Task: estimate the HSE06 hybrid DFT result for a B_Si-O_i pair in 4H-SiC (remark: B_Si–O_i(+1) can rearrange into a lower defect; B_Si–O_i can rearrange into a lower defect).
Answer: binding energy Eb (energy released on pairing) for Fermi energy at the valence band edge 2.27 eV

Q: What does r2SCAN+rVV10 give for CeNdO2Br2 in P4mm, No. 99?
A: The M_tot (excl. Nd 4f) is 1 μB per formula unit and the net magnetisation with the 4f moments on Nd omitted is 0.095 T.